## cubic antiperovskite trisodium oxybromide
DFT-HSE06 results
theoretical bandgap: 3.38 eV

## K₂Zn₃SiAs₄ [C222, #21]
DFT-HSE06 results
theoretical bandgap: 0.97 eV